Calculated properties

* C4H10N4Se2 [P2_1/c, #14]: DSH computed lowest direct bandgap 4.952 eV
* GdCoPbSi2 [Fmm2]: DFT-r2SCAN computed electronic band gap 0.00 eV
* Ti2PtNiCu2Al2 [P-4m2]: SevenNet-l3i5 (machine-learned potential) cell volume per atom 13.7 Å^3/atom
* La2Ir3RhGe4 [P-4m2, #115]: PBEsol+DMFT largest persistent d-electron local moment in the paramagnet 0.040 μ_B, maximum equal-time d-shell moment 1.192 μ_B, effective mass enhancement 1.011
* WTaSiGe3 [C2, #5]: MS0 (remark: doubtful: it includes the strain energy of another functional's geometry) ΔH_f -0.02 eV/atom
* NbN [Fm-3m], at 1.5 GPa: WC (remark: doubtful) density of states N(E) averaged over approximately E_F ± 0.2 eV 0.450 states/eV per atom
* Cd2GeSe4 [I-4, #82]: DFT-PBEsol reciprocal of the direction-averaged inverse hole effective mass 0.230 m_0, E − E(Aem2) -59.72 meV per atom
* YAuSi [P6_3/mmc, #194], same cell size and shape as YCuSi: PET-OMat-S (machine-learned potential) bulk modulus K 156 GPa
* WRu3CoSi5 [P4mm, #99], -2.4% (001) biaxial strain: DFT-r2SCAN cell volume per atom 12.0 Å^3/atom
* C10H2F4O2S [P-1, #2]: HSE06+D3 (remark: doubtful) reciprocal of the direction-averaged inverse hole effective mass 6.677 m_0
* MnPt2Ni3 [Pmmm], at 8 GPa: DFT-PBEsol cell volume per atom 11.9 Å^3/atom
* Ag2Au2Sn [P3m1, #156]: DFT-r2SCAN cell volume per atom 20.8 Å^3/atom
* SnSi3C2Ge2 [P-4m2, #115]: DFT-PBEsol ΔH_f 0.08 eV/atom
* MgAl2SnO6 [P-3m1, #164]: DFT-r2SCAN ΔH_f -2.68 eV/atom
* CsRbPtH4 [I-4m2, #119]: DFT-PBEsol CBM effective mass 0.66 m_0
* Ga2In2Se3Te3 [P2/m, #10]: DFT (LDA) (remark: doubtful: it relaxed to a cell whose proportions differ from the given one's by over 8%) density of states N(E) averaged over approximately E_F ± 0.2 eV 0.304 states/eV per atom
* C4F6 [R-3m, #166], pressure: 3 GPa: HSE06+D3 (remark: doubtful) reciprocal of the direction-averaged inverse hole effective mass 5.491 m_0
* Ta2Ir2Al [P4/mbm, #127]: DFT-PBEsol density of states N(E) averaged over approximately E_F ± 0.2 eV 0.487 states/eV per atom
* LaBi [P4/mmm, #123], pressure: 1.5 GPa: DFT-r2SCAN (remark: doubtful) average band velocity magnitude at E_F 3.653 10⁵ m/s
* B7N5P2 [R3m], +1.5% biaxial strain in the (11-20) plane: DFT-r2SCAN cell volume per atom 7.6 Å^3/atom
* Cd5S4Se [I4/m]: vdW-DF-C09 computed electronic band gap 0.00 eV
* Ti2Nb3Cu5 [P4/mmm, #123]: DFT-r2SCAN cell volume per atom 14.5 Å^3/atom
* HfTiNbGe [P4mm, #99]: PET-MAD-S 1.6 (machine-learned potential) polycrystalline shear modulus in the Voigt-Reuss-Hill approximation 40.36 GPa, VRH-averaged elastic modulus E 109.0 GPa, elastic tensor component C11 145.9 GPa, elastic tensor component C12 115.9 GPa, elastic tensor component C13 95.89 GPa, elastic tensor component C33 181.0 GPa
* Cu2HgSiTe3S [Pc, #7]: PET-MAD-S 1.6+D3(BJ) (machine-learned potential) polycrystalline shear modulus in the Voigt-Reuss-Hill approximation 20.47 GPa, VRH-averaged elastic modulus E 54.56 GPa, Poisson's ratio ν_H in the Hill approximation 0.333, longitudinal wave velocity of the polycrystalline aggregate 3.594 km s⁻¹, polycrystalline shear wave velocity 1.799 km s⁻¹, Debye temperature from elastic constants 204.7 K